* W substituting for Al at the Σ3 (111)[1-10] symmetric tilt grain boundary in CsCl-type RhAl, substituting on the most compressed Al site, one solute atom per 0.61 nm²: r2SCAN (remark: not checked against measurements) segregation energy from a substitutional site in bulk RhAl (negative if bound) -0.52 eV
* wurtzite Al0.67Sc0.33N(0001) film sandwiched between two Al(111) electrodes under short-circuit boundary conditions, 8 cation planes thick, ordered alloy with zigzag chains of the rarer cation, fcc Al strained to fit the film, abrupt single-domain model, with 1/3 H added for each outermost cation at its top interface, polarized away from the top interface: r2SCAN+rVV10 (remark: not checked against measurements; an electrode reconstructed; an electrode reconstructed in the reference capacitor; includes any change in the interface's reconstruction) energy change from the stoichiometric interface (relative to H2 at 0 K, uncorrected) 0.04 eV per H added
* unterminated a-InGaZnO4 slab, etch step CF3I(g) → CF3 (on 1 O) + I (on 2 Zn) (CF3I breaking its C-I bond), 1.16 nm² slab model: transition-state theory on r2SCAN+rVV10 (remark: not checked against measurements; one patch of a glass that a learned potential made) log10 of the rate of crossing the barrier in s⁻¹ (from the gas at 1 Torr, per free site, 250 °C) -4.7, log10 of the rate of crossing the barrier in s⁻¹ (from the gas at 1 Torr, per free site, 600 °C) -2.1, log10 of the rate constant of crossing the barrier in s⁻¹ (from the adsorbed state, 25 °C) -14.8, log10 of the rate constant of crossing the barrier in s⁻¹ (from the adsorbed state, 250 °C) -3.0, log10 of the rate constant of crossing the barrier in s⁻¹ (from the adsorbed state, 600 °C) 3.3
* solid cobalt 2,4-pentanedionate (Co(C5H7O2)3), crystalline molecular solid, P21/c symmetry, primitive-cell Z = 4: rev-vdW-DF2 (remark: this method missed its lab check on differences between like compounds) change in zero-point energy on sublimation -7.2 kJ/mol